First-principles data

## monoclinic V₂Se [No. 12]
r²SCAN results
states at the Fermi level: 0.50 per eV per atom

## ZrRu2Zn [P4/mmm]
r²SCAN results
states at the Fermi level: 0.85 per eV per atom

## Y6Ag5Sn [Immm]
r²SCAN results
states at the Fermi level: 0.60 per eV per atom

## cubic InMnCu₂ [No. 225]
r²SCAN results
states at the Fermi level: 0.34 per eV per atom

## rhombohedral In₇Cu₂Sr₃ [No. 166]
r²SCAN results
states at the Fermi level: 0.41 per eV per atom

## monoclinic Sn₃IrLa₃ [No. 12]
r²SCAN results
states at the Fermi level: 0.62 per eV per atom

## tetragonal Au₄AgPd₄ [No. 139]
r²SCAN results
states at the Fermi level: 0.46 per eV per atom

## tetragonal Ba₄RbF₁₀ [No. 139]
r²SCAN results
states at the Fermi level: 0.33 per eV per atom

## rhombohedral YSrS₂ [No. 166]
r²SCAN results
states at the Fermi level: 0.35 per eV per atom

## tetragonal Zn₅Ti₄Sc [No. 123]
r²SCAN results
states at the Fermi level: 0.36 per eV per atom

## tetragonal Rh₂RuZr₃ [No. 123]
r²SCAN results
states at the Fermi level: 0.77 per eV per atom

## orthorhombic InZn₂La₃ [No. 65]
r²SCAN results
states at the Fermi level: 1.16 per eV per atom

## Zr3CoSi3 [C2/m]
r²SCAN results
states at the Fermi level: 0.37 per eV per atom

## tetragonal Al₂Zr₂Mg [No. 127]
r²SCAN results
states at the Fermi level: 0.26 per eV per atom

## Pd4Sn3Ge [Pm]
r²SCAN results
states at the Fermi level: 0.26 per eV per atom

## hexagonal Co₅FeGe₃ [No. 193]
r²SCAN results
states at the Fermi level: 0.48 per eV per atom